{"formula": "Ba2EuAu2", "sg": "P-3m1", "xc": "DFT-PBE", "D_calc [g/cm3]": 6.55, "energy above the lowest-energy combination of other phases [meV/atom]": 54, "cohesive energy (E_coh) [eV atom⁻¹]": 2.96, "total density of states (TDOS) at EF [per eV per atom]": 0.79}
{"formula": "CsBiCl6", "sg": "No. 148", "xc": "vdW-DF3-opt2", "D_calc [g/cm3]": 3.90}